Simulation summary

HSE06 (partly with r2SCAN force constants) + T-matrix and Boltzmann transport gives Mn_Si in beta-Si₃N₄ (charge state -2, 5 unpaired electrons, free-carrier scattering neglected, defect concentration 1 × 10²⁰ cm⁻³, directionally averaged) (remark: the same calculation in r2SCAN missed its lab check on dopants that give free carriers; the defect's scattering is probably a little low; leaves out scattering by the defect's spin or reorientation; may not be converged in the phonon mesh; this method makes the pure crystal's conductivity far too high) a phonon thermal conductivity at 200 K of 105 W/mK, a phonon thermal conductivity at 400 K of 59.0 W/mK and a phonon thermal conductivity at 600 K of 43.3 W/mK.

HSE06 (partly with r2SCAN force constants) + T-matrix and Boltzmann transport predicts that As on B's site in zinc-blende BP (F-43m) (charge +2, no free-carrier scattering, 1e20 defects/cm³) (remark: the same calculation in r2SCAN missed its lab check on dopants that give free carriers; from a small supercell, whose images affect the defect strongly) has a phonon thermal conductivity at 200 K of 287 W/mK, a phonon thermal conductivity at 400 K of 140 W/mK and a phonon thermal conductivity at 600 K of 99.0 W/mK.

PBEsol (partly with r2SCAN force constants) + T-matrix and Boltzmann transport predicts that H_O in alpha-Al₂O₃ (orientationally averaged, 1×10²⁰ cm⁻³ defects in the -1 charge state, H displaced on relaxation into an interstitial–vacancy-like pair, without phonon–carrier scattering) (remark: the same calculation in r2SCAN missed its lab check on dopants that give free carriers; the defect's scattering is probably a little low) has a phonon thermal conductivity at 200 K of 45.5 W/mK, a phonon thermal conductivity at 400 K of 20.8 W/mK and a phonon thermal conductivity at 600 K of 14.1 W/mK.

PBEsol (partly with r2SCAN force constants) + T-matrix and Boltzmann transport predicts that Er on In's site in ZnInGaO4 (R3m) (ordered model, neutral, 1e20 defects/cm³, averaged over directions) (remark: the same calculation in r2SCAN missed its lab check; the real, disordered material conducts heat much less well) has a phonon thermal conductivity at 200 K of 35.0 W/mK, a phonon thermal conductivity at 400 K of 15.0 W/mK and a phonon thermal conductivity at 600 K of 9.52 W/mK.

r2SCAN + T-matrix and Boltzmann transport gives Sb on B's site in cubic BAs (F-43m) (charge +1, 1 unpaired electron, no free-carrier scattering, 1e20 defects/cm³) (remark: this method missed its lab check on dopants that give free carriers; leaves out scattering by the defect's spin or reorientation) a phonon thermal conductivity at 200 K of 128 W/mK, a phonon thermal conductivity at 400 K of 98.6 W/mK and a phonon thermal conductivity at 600 K of 83.5 W/mK.

r2SCAN + T-matrix and Boltzmann transport gives P_In in wurtzite InN (#186) (defects of charge +2 at 1×10²⁰ cm⁻³, no scattering by free electrons or holes, mean over crystal directions) (remark: this method missed its lab check on dopants that give free carriers; the defect's scattering is probably a little low) a phonon thermal conductivity at 200 K of 80.0 W/mK, a phonon thermal conductivity at 400 K of 42.7 W/mK and a phonon thermal conductivity at 600 K of 29.9 W/mK.

HSE06 (partly with r2SCAN force constants) + T-matrix and Boltzmann transport predicts that Fᵢ in bixbyite In₂O₃ (#206) (q = -1, defect density 1×10²⁰ cm⁻³, without phonon-carrier scattering) (remark: the same calculation in r2SCAN missed its lab check on dopants that give free carriers; the defect's scattering is probably a little low) has a phonon thermal conductivity at 200 K of 19.8 W/mK, a phonon thermal conductivity at 400 K of 8.85 W/mK and a phonon thermal conductivity at 600 K of 6.01 W/mK.

r2SCAN + T-matrix and Boltzmann transport gives Ge_C in 3C-SiC (defect conc. 1E20/cm3, q = +2, 2 unpaired e⁻, excl. free-carrier scattering) (remark: this method missed its lab check on dopants that give free carriers; the defect's scattering is probably a little low; leaves out scattering by the defect's spin or reorientation; may not be converged in the phonon mesh; rough, as its electronic state depends on the k-points) a phonon thermal conductivity at 200 K of 268 W/mK, a phonon thermal conductivity at 400 K of 153 W/mK and a phonon thermal conductivity at 600 K of 111 W/mK.

HSE06 (partly with r2SCAN force constants) + T-matrix and Boltzmann transport predicts that Cu_C in cubic diamond (C) (defect conc. 1E20/cm3, q = -1, 2 unpaired e⁻, excl. free-carrier scattering) (remark: the same calculation in r2SCAN missed its lab check on dopants that give free carriers; leaves out scattering by the defect's spin or reorientation; rough, as its spin state depends on the k-points) has a phonon thermal conductivity at 200 K of 753 W/mK, a phonon thermal conductivity at 400 K of 428 W/mK and a phonon thermal conductivity at 600 K of 394 W/mK.

r2SCAN + T-matrix and Boltzmann transport predicts that Sb_Al in w-AlN (defects of charge +2 at 1×10²⁰ cm⁻³, no scattering by free electrons or holes, mean over crystal directions) (remark: this method missed its lab check on dopants that give free carriers; the defect's scattering is probably a little low) has a phonon thermal conductivity at 200 K of 173 W/mK, a phonon thermal conductivity at 400 K of 103 W/mK and a phonon thermal conductivity at 600 K of 74.8 W/mK.

HSE06 (partly with r2SCAN force constants) + T-matrix and Boltzmann transport gives La_In in cubic InP (#216) (neutral point defects, number density 1·10²⁰ cm⁻³) (remark: the same calculation in r2SCAN missed its lab check; from a small supercell, whose images affect the defect strongly) a phonon thermal conductivity at 200 K of 32.2 W/mK, a phonon thermal conductivity at 400 K of 18.5 W/mK and a phonon thermal conductivity at 600 K of 12.9 W/mK.

PBEsol (partly with r2SCAN force constants) + T-matrix and Boltzmann transport gives Fe_Ga in monoclinic Ga₂O₃ (octahedral Ga site, charge +2, 3 unpaired electrons, no free-carrier scattering, 1e20 defects/cm³, averaged over directions) (remark: the same calculation in r2SCAN missed its lab check on dopants that give free carriers; the defect's scattering is probably a little low; leaves out scattering by the defect's spin or reorientation; the change in the bonds probably reaches beyond the atoms calculated; sensitive to a small gap between the defect's levels) a phonon thermal conductivity at 200 K of 23.0 W/mK, a phonon thermal conductivity at 400 K of 11.0 W/mK and a phonon thermal conductivity at 600 K of 7.36 W/mK.

r2SCAN + T-matrix and Boltzmann transport gives Asᵢ in BN (#216) (q = +3, defect density 1×10²⁰ cm⁻³, without phonon-carrier scattering) (remark: this method missed its lab check on dopants that give free carriers; the defect's scattering is probably a little low) a phonon thermal conductivity at 200 K of 346 W/mK, a phonon thermal conductivity at 400 K of 195 W/mK and a phonon thermal conductivity at 600 K of 173 W/mK.

r2SCAN + T-matrix and Boltzmann transport gives Mn_Ga in hexagonal GaN (charge state 0, 4 unpaired spins, defect concentration 1e20 cm⁻³, isotropic average) (remark: this method missed its lab check; leaves out scattering by the defect's spin or reorientation) a phonon thermal conductivity at 200 K of 173 W/mK, a phonon thermal conductivity at 400 K of 102 W/mK and a phonon thermal conductivity at 600 K of 73.2 W/mK.

r2SCAN + T-matrix and Boltzmann transport predicts that Zn on Ga's site in zinc-blende GaP (F-43m) (charge -1, no free-carrier scattering, 1e20 defects/cm³) (remark: this method missed its lab check on dopants that give free carriers; the defect's scattering is probably a little low) has a phonon thermal conductivity at 200 K of 148 W/mK, a phonon thermal conductivity at 400 K of 66.0 W/mK and a phonon thermal conductivity at 600 K of 40.4 W/mK.

r2SCAN + T-matrix and Boltzmann transport predicts that Sb_In in zinc-blende InAs (q = +2, defect density 1×10²⁰ cm⁻³, without phonon-carrier scattering) (remark: this method missed its lab check on dopants that give free carriers; the defect's scattering is probably a little low; the host's gap nearly or wholly closes in this functional) has a phonon thermal conductivity at 200 K of 29.6 W/mK, a phonon thermal conductivity at 400 K of 14.2 W/mK and a phonon thermal conductivity at 600 K of 8.91 W/mK.